DFT results

compound, symmetry, method, V/N [Å³ per atom]
Mg4SSeTe2, P-42m, PET-OMat-S (machine-learned potential), 29.4
tin carbide SnC3, P-4m2, GGA-PBE, 10.4